Calculated properties

[DFT-LDA] CaZrC4 in P-1, +1.2% biaxial strain in the (001) plane: electronic density of states at the Fermi level N(EF) = 0.255 states/eV per atom
[r²SCAN] PbMg2SeTe2 in Cm: hole effective mass (harmonic mean over directions) = 0.770 m0
[PET-MAD-S 1.6 (machine-learned potential)] HfGeO4 in I41/a: elastic constant C44 = 82.98 GPa
[MACE-MPA-0 (machine-learned potential)] ordered Si0.5Ge0.5 in R3m, rhombohedral: lowest optical-branch frequency at the BZ center (negative for an imaginary mode) = 61.13 cm⁻¹